Task: estimate the GGA-PBEsol result for a vacant P lattice site in zinc blende BP (space group F-43m) (in the q = +1 charge state) (remark: from a small supercell, whose images affect the defect strongly; a lower structure may have been missed; this charge state may not be the stable one).
Answer: boron–vacancy separation for the 4 closest boron atoms 2.10 Å

Task: estimate the r²SCAN result for a vacant As lattice site in zinc blende BAs (in the q = +1 charge state) (remark: a lower structure may have been missed; this charge state may not be the stable one).
Answer: boron–vacancy separation for the 4 closest boron atoms 2.22 Å

Q: What does GGA-PBEsol give for a vacant N lattice site in c-BN (in the q = +3 charge state) (remark: a lower structure may have been missed; this charge state may not be the stable one)?
A: The boron–vacancy separation for the 4 closest boron atoms is 1.91 Å.